Q: What does RPBE give for an ordered alloy with vanadium at a site fraction x = 1/16 on the molybdenum sublattice of Mo [Im3̄m] (neutral Mo15V cell of symmetry Pm-3m, in tension along [100], other stresses relaxed) (remark: not checked against measurements; earlier instabilities weren't tested; too small to tell from the k-mesh's error)?
A: The solute-induced relative change in the host's ideal strength in tension is -1.1 %.

Q: What does RPBE give for a periodically ordered alloy containing 1 Re_Ru per 16 Ru lattice sites in Ru [P6₃/mmc] (neutral Ru15Re cell of symmetry P-6m2, in tension along [0001], other stresses relaxed) (remark: not checked against measurements; earlier instabilities weren't tested; the pure host has one before its peak; too small to tell from the k-mesh's error)?
A: The solute-induced relative change in the host's ideal strength in tension is 0.0 %.